First-principles data

With PBEsol, we obtain for rutile WO2 ((001) plane strained biaxially by +2.4%, remaining dimensions unchanged) a mean nearest-neighbour (NN) spacing of 2.015 Å, a shortest O–X distance (X in the first shell) of 2.015 Å and a distance from oxygen to the furthest atom in its first coordination sphere of 2.071 Å.
With PET-MAD-S 1.6 (machine-learned potential), we obtain for orthorhombic SnGeO4 (space group No. 65) (-3% [001] uniaxial strain) (remark: without LO-TO splitting) a highest optical phonon frequency at Γ of 809 cm⁻¹.